## hydroxylated α-cristobalite SiO₂(101) (single silanols, 4.9 OH/nm²), C atom (in C10H10LaO3; bonded to H and 2 C; C-C 1.38 to 1.42 Å) of the adsorbed product of the step O-La(C5H5)2* + O3 → O-La(C5H5)(C5H5O3)* (earlier: LaCp3 binds at O-H and loses Cp as CpH), adsorbate coverage of 0.61 per nm²
r2SCAN ΔSCF on r2SCAN+rVV10 geometries results
remark: not checked against measurements; the product may have lower forms
initial-state part of the C 1s shift (relative to C bonded to H, 2 C and La in gaseous LaCp3): 0.75 eV